First-principles data

Calculations on CaLaNiFeO6 (space group Pc) with r2SCAN+U yield a root-mean-square displacement of Ca along one axis at 298 K of 0.085 angstrom, a root-mean-square displacement of La along one axis at 298 K of 0.071 angstrom, a root-mean-square displacement of Ni along one axis at 298 K of 0.058 angstrom, a root-mean-square displacement of Fe along one axis at 298 K of 0.056 angstrom and a root-mean-square displacement of O along one axis at 298 K of 0.084 angstrom.
With r2SCAN+SOC, we obtain for p-type carriers in Ca2Hf7O16 (space group R-3) a thermoelectric power at 900 K and a carrier density of 1e+18 cm⁻³ of 777 uV/K, a thermoelectric power at 900 K and a carrier density of 1e+19 cm⁻³ of 578 uV/K, a thermoelectric power at 900 K and a carrier density of 1e+20 cm⁻³ of 380 uV/K and a thermoelectric power at 900 K and a carrier density of 1e+21 cm⁻³ of 187 uV/K.
With r²SCAN, we obtain for ordered Sr0.5Ca0.5In2O4 (space group R3m) (at 300 K) a grain-interior phonon thermal conductivity parallel to a at 100 nm grain size of 3.4 W/(m K), a single-grain lattice thermal conductivity κl (b axis, 100 nm grain) of 3.4 W/(m K) and an intragrain lattice thermal conductivity along c for a grain size of 100 nm of 3.3 W/(m K).
With r²SCAN, we obtain for CoNiSi4 (space group P4/mmm) an average linear TEC at T = 100 K of 2.9 ×10⁻⁶ K⁻¹, an average linear TEC at T = 200 K of 6.7 ×10⁻⁶ K⁻¹, an average linear TEC at T = 300 K of 8.3 ×10⁻⁶ K⁻¹, an average linear TEC at T = 400 K of 9.0 ×10⁻⁶ K⁻¹, an average linear TEC at T = 500 K of 9.4 ×10⁻⁶ K⁻¹ and an average linear TEC at T = 700 K of 9.7 ×10⁻⁶ K⁻¹.
Calculations on AgMgF3 (space group Pnma) with r²SCAN yield a max. polar LO freq. of 565 1/cm.
With r2SCAN+rVV10, we obtain for Ca5Se4S (space group Immm) (at 600 K) a wavenumber below which vibrational modes carry 50% of the heat current of 63 1/cm and a wavenumber below which vibrational modes carry 90% of the heat current of 126 1/cm.
Calculations on beta-SrNH with r²SCAN yield a mean on-site force constant Φii of Sr of 104 N/m, a mean on-site force constant Φii of N of 264 N/m and a mean on-site force constant Φii of H of 219 N/m.
With HSE06+SOC, we obtain for AgCuHgGeS4 (space group I-4) an a-axis Seebeck coefficient αa (undoped, T = 600 K) of -610 uV/K, an a-axis Seebeck coefficient αa (undoped, T = 900 K) of -391 uV/K, an intrinsic c-axis thermopower at 600 K of -528 uV/K and an intrinsic c-axis thermopower at 900 K of -340 uV/K.
With r2SCAN+rVV10, we obtain for Zn(NO3)2·2H2O (space group P2_1/c) a calculated direct band gap of 3.89 eV.
With HSE06+SOC, we obtain for p-type carriers in Li4P4O8N4H4·4H2O (space group P-1) (remark: The holes are so heavy that they may hop rather than move in bands, which the calculation assumes) a thermoelectric power at 600 K and a carrier density of 1e+18 cm⁻³ of 750 uV/K, a thermoelectric power at 600 K and a carrier density of 1e+19 cm⁻³ of 551 uV/K, a thermoelectric power at 600 K and a carrier density of 1e+20 cm⁻³ of 352 uV/K and a thermoelectric power at 600 K and a carrier density of 1e+21 cm⁻³ of 139 uV/K.
Calculations on BaB4Se7 (space group Pmn2_1) with r²SCAN yield an rms displacement of Ba along the a axis at 298 K of 0.115 angstrom, a u_rms(Ba) along b at 298 K of 0.109 angstrom, a root-mean-square displacement of barium along the c axis at 298 K of 0.112 angstrom, an rms displacement of B along the a axis at 298 K of 0.084 angstrom, a u_rms(B) along b at 298 K of 0.084 angstrom and a root-mean-square displacement of boron along the c axis at 298 K of 0.085 angstrom.
With r²SCAN, we obtain for ZnSnO3 (space group R-3c) (remark: has imaginary modes; without LO-TO splitting) a highest Γ-point phonon frequency of 703 1/cm.
With r2SCAN+SOC, we obtain for p-type carriers in AgCuGa2Se4 (space group I-4) (remark: The undoped crystal's own electrons and holes change the coefficient by 10 μV/K or more up to 10¹⁸ per cm³ at 600 K and up to 10¹⁹ at 900 K, and the second set's often at heavier doping and lower temperature too. Those values, of which some even have their sign reversed, hang on the gap, and on giving electrons and holes the same relaxation time. r2SCAN usually makes a gap too narrow. HSE06 gives these bands a gap of 1.28 eV) a thermoelectric power at 600 K and a carrier density of 1e+18 cm⁻³ of 584 uV/K, a thermoelectric power at 600 K and a carrier density of 1e+19 cm⁻³ of 436 uV/K, a thermoelectric power at 600 K and a carrier density of 1e+20 cm⁻³ of 256 uV/K and a thermoelectric power at 600 K and a carrier density of 1e+21 cm⁻³ of 121 uV/K.
With HSE06+SOC, we obtain for mobile electrons in CdGa4P4S (space group R3m) a thermoelectric power at 300 K and a carrier density of 1e+18 cm⁻³ of -555 uV/K, a thermoelectric power at 300 K and a carrier density of 1e+19 cm⁻³ of -358 uV/K, a thermoelectric power at 300 K and a carrier density of 1e+20 cm⁻³ of -174 uV/K and a thermoelectric power at 300 K and a carrier density of 1e+21 cm⁻³ of -41 uV/K.
Calculations on Ag3SiP7 (space group P2_1/m) with r2SCAN+SOC (remark: The undoped crystal's own electrons and holes change the coefficient by 10 μV/K or more up to 10¹⁸ per cm³ at 600 K and up to 10¹⁹ at 900 K, and the second set's often at heavier doping and lower temperature too. Those values hang on the gap, and on giving electrons and holes the same relaxation time. r2SCAN usually makes a gap too narrow. HSE06 gives these bands a gap of 0.96 eV) yield an intrinsic σ/τ along the most conductive axis at 300 K of 3.3e-05 ×10¹⁸ per Ω m s, an intrinsic σ/τ along the most conductive axis at 600 K of 0.029 ×10¹⁸ per Ω m s, an intrinsic σ/τ along the most conductive axis at 900 K of 0.35 ×10¹⁸ per Ω m s, an undoped electrical conductivity normalised by relaxation time τ (second principal axis, 300 K) of 2.9e-05 ×10¹⁸ per Ω m s, an undoped electrical conductivity normalised by relaxation time τ (second principal axis, 600 K) of 0.024 ×10¹⁸ per Ω m s and an undoped electrical conductivity normalised by relaxation time τ (second principal axis, 900 K) of 0.27 ×10¹⁸ per Ω m s.
With r²SCAN, we obtain for SrNbO2N (space group Ima2) a Nb–N nearest-neighbor distance of 1.84 angstrom, a Nb–O nearest-neighbor distance of 1.95 angstrom and a Sr–O nearest-neighbor distance of 2.57 angstrom.
With r2SCAN+rVV10, we obtain for TaO2I (space group Cmcm) (at 600 K) a lattice thermal conductivity of 5.9 W/(m K), an isotopically pure lattice thermal conductivity of 5.9 W/(m K), a κ_lat (grain size 100 nm) of 4.7 W/(m K), a thermal diffusivity due to phonons of 2.9 mm²/s, a volumetric heat capacity at constant volume of 2.04 MJ/(m³ K) and a specific-heat-weighted anharmonic phonon linewidth in percent of frequency of 3.8.
With r2SCAN+SOC, we obtain for mobile electrons in BaLu2O4 (space group Fd-3m) a thermoelectric power at 300 K and a carrier density of 1e+18 cm⁻³ of -380 uV/K, a thermoelectric power at 300 K and a carrier density of 1e+19 cm⁻³ of -191 uV/K and a thermoelectric power at 300 K and a carrier density of 1e+20 cm⁻³ of -58 uV/K.
With HSE06+SOC, we obtain for holes in Cd2TeS (space group I-42d) a thermoelectric power at 600 K and a carrier density of 1e+18 cm⁻³ of 584 uV/K, a thermoelectric power at 600 K and a carrier density of 1e+19 cm⁻³ of 390 uV/K, a thermoelectric power at 600 K and a carrier density of 1e+20 cm⁻³ of 216 uV/K and a thermoelectric power at 600 K and a carrier density of 1e+21 cm⁻³ of 88 uV/K.
Calculations on La2NiAlO6 (space group C2/m) with r2SCAN+U yield a formation enthalpy of -3.05 eV atom⁻¹.
With r²SCAN, we obtain for Ba2(BO3)Br (space group P-3m1) a mean on-site force constant Φii of Ba of 102 N/m, a mean on-site force constant Φii of B of 584 N/m, a mean on-site force constant Φii of O of 268 N/m and a mean on-site force constant Φii of Br of 38 N/m.
Calculations on BaPr2MnS5 (space group I4/mcm) (at 300 K) with r²SCAN yield a grain-interior phonon thermal conductivity parallel to a at 100 nm grain size of 1.1 W/(m K), a single-grain lattice thermal conductivity κl (b axis, 100 nm grain) of 1.1 W/(m K) and an intragrain lattice thermal conductivity along c for a grain size of 100 nm of 0.94 W/(m K).
With r2SCAN+rVV10, we obtain for SnS (space group Cmcm) (remark: has imaginary modes) a min. phonon freq. (imag. as negative) of -50 1/cm, a highest lattice vibrational frequency of 314 1/cm and a highest zone-centre LO frequency of 314 1/cm.
Calculations on MoO2Te (space group P-1) (at 300 K) with r2SCAN+U (remark: metallic, and in good metals electrons carry most of the heat; the lattice part leaves out scattering by electrons, so may be too high) yield a grain-interior phonon thermal conductivity parallel to a at 100 nm grain size of 6.2 W/(m K), a single-grain lattice thermal conductivity κl (b axis, 100 nm grain) of 6.3 W/(m K) and an intragrain lattice thermal conductivity along c for a grain size of 100 nm of 4.4 W/(m K).